Formula	Space group	Case	Method	Remark	Result
ZrVSe2Te2	P3m1, #156	-	DFT-HSE06	doubtful: it includes the strain energy of another functional's geometry	heat of formation -0.99 eV per atom
In3AlPAs3	Pmm2, #25	P = 2 GPa	DFT (LDA)	-	min. optical phonon freq. at Γ (imag. as negative) 42.23 cm-1
BaSr3Hg4In4	Pm, #6	-	BLYP	-	calculated band gap 0.00 eV
Sr2IrPtN2	Pmmm, #47	-	DFT (LDA)	-	heat of formation -0.86 eV per atom
BaAl2Se2Te2	Cccm	+2% uniaxial strain along [100]	DFT-r2SCAN	-	low-frequency dielectric constant 9.5
CsRbCd2As2	P-3m1, #164	-	MS2	doubtful: it includes the strain energy of another functional's geometry	heat of formation -0.38 eV per atom
InGaSeTe	P3m1, #156	-	r2SCAN+D3(BJ)	-	a-axis lattice constant 4.040 angstrom; unit-cell edge length c 17.02 angstrom; density 5.400 g/cm³; average distance from each atom to its closest neighbor 2.628 angstrom; shortest Se–neighbor distance in the first coordination shell 2.555 angstrom; longest Se–neighbour distance in the first coordination sphere 2.649 angstrom
half-Heusler LiAlSn	F-43m	-	DFT-r2SCAN	-	volume per atom 21.9 Å3/atom
Sr4Ta2O9	P63/m	on the lattice of Ca4Ta2O9	DFT-r2SCAN	-	min. optical phonon freq. at Γ (imag. as negative) -43.09 cm-1
Li2BaS2	I4/mmm, #139	-	DFT-PBEsol	without LO-TO splitting	highest phonon wavenumber at q = 0 (without LO–TO splitting) 429 cm-1
KNaPH	P3m1, #156	-	rMGGAC	-	average electron effective mass 0.36 m_e
Bi2AlO4F	C2/m, #12	-	DFT-HSE06	-	calculated direct band gap 4.287 eV
Ca3AlAsO3	P63/mmc	-	r2SCAN+D4	-	volume per atom 19.4 Å3/atom
TaW2	Fd-3m	-	TPSS	-	heat of formation 0.07 eV per atom
MoCo2	Cmcm, #63	P = 20 GPa	HISS+SOC	-	calculated band gap 0.00 eV
Zn4SSe3	P-43m, #215	-	DFT-r2SCAN	-	volume per atom 21.9 Å3/atom